Simulation summary

When the Ga$_\text{As}$-Zn$_\text{Ga}$ associate in GaAs (charge -1, atom: As with 1 Zn at 2.39 Å and 3 Ga at 2.44 to 2.46 Å, 2.4 Å from the defect) is calculated with r2SCAN, the Bader charge of As (ground state) is -0.69 e and the change in the Bader charge of As (from the perfect crystal) is -0.02 e.
We ran RPBE on r2SCAN geometries on Re diffusion via vacancies in trigonal Ta$_{2}$C (P$\bar{3}$m1) (Ta-site substitutional–vacancy pair, vacancy also on the Ta site) (remark: the same calculation in r2SCAN missed its lab check; a structure wasn't relaxed in its final electronic state) and found that its activation energy of diffusion at a fixed vacancy concentration is 3.54 eV.
We ran TASK on V_O + 2 H near the a-La$_{2}$O$_{3}$/a-SiO$_{2}$ interface (a-La$_{2}$O$_{3}$ side of interface 1, d = 0.5 Å) (remark: one site in one model; the passivant doesn't stay bonded at the defect; includes a wider rearrangement of the stack; an unsure charge correction; the same calculation in HSE06 missed its lab check) and found that its transition level above valence band of amorphous La2O3 (+4/+2) is 2.03 eV.
When the Au$_\text{Si}$-Ga$_\text{Si}$ associate in Si (charge 0, spin 1, about C3v symmetry, nucleus: Si with 3 Si at 2.34 to 2.36 Å and 1 Au at 2.42 Å, 2.42 Å from the atom with the most spin, mean of 3 alike) is calculated with r2SCAN on HSE06 geometries (remark: the ground state is unsure; the isotropic part lacks core polarization), the isotropic ²⁹Si hyperfine coupling a is -43.1 MHz and the axial ²⁹Si hyperfine coupling b (A∥ = a + 2b) is -14.2 MHz.
We ran r2SCAN on Pt diffusion via vacancies in cubic HfC (Fm$\bar{3}$m) (Hf-site substitutional–vacancy pair, vacancy also on the Hf site) (remark: this method missed its lab check; an upper bound) and found that its activation energy of diffusion at a fixed vacancy concentration is 3.92 eV.
When a Zr atom (in C9H17N2Zr; bonded to 2 N and 5 C, and to 2 O of the surface) of the adsorbed product of the step O-H* + ZrCp(NMe2)3 → O-Zr(C5H5)(NMe2)2* + HNMe2 on hydroxyl-terminated monoclinic HfO$_{2}$ ($\bar{1}$11) (terminal OH: 2.3 nm⁻², bridging OH: 2.3 nm⁻², H$_{2}$O: 2.3 nm⁻²) (areal coverage of 0.76 per square nanometer) is calculated with HSE06 ΔSCF on r2SCAN+rVV10 geometries (remark: its lab check passed, but had no case like this; its calibration, in a metal, may not carry over; the product may have lower forms; less sure for a transition metal in a compound), the core-level Zr 3d5/2 binding energy (from the vacuum level of the adsorbate-free surface, calibrated to one measured line) is 185.44 eV.
We ran DD-RSH-CAM on As$_\text{S}$ in stibnite Sb$_{2}$S$_{3}$ (Wyckoff 4c, CN = 3 (Sb), d$_{avg}$ = 2.72 Å) and found that its distance from the As atom to its nearest neighbour, S (charge +5) is 2.24 Å, its displacement of the As atom from the lattice site (charge +5) is 2.22 Å, its distance from the As atom to its nearest neighbour, Sb (charge -1) is 2.62 Å and its displacement of the As atom from the lattice site (charge -1) is 0.20 Å.
We ran G0W0@ωB97X-D3(BJ)//ωB97X-D3(BJ) on gaseous Mo(iPrCp)2H (name: hydridobis(isopropylcyclopentadienyl)molybdenum) (remark: not checked against measurements) and found that its binding energy of occupied level 7 (counted from the highest, with levels of like energy grouped) is 9.4 eV, its binding energy of occupied level 8 (counted from the highest, with levels of like energy grouped) is 9.5 eV, its binding energy of occupied level 9 (counted from the highest, with levels of like energy grouped) is 11.7 eV, its binding energy of occupied level 10 (counted from the highest, with levels of like energy grouped) is 11.7 eV, its binding energy of occupied level 11 (counted from the highest, with levels of like energy grouped) is 12.0 eV and its binding energy of occupied level 12 (counted from the highest, with levels of like energy grouped) is 12.7 eV.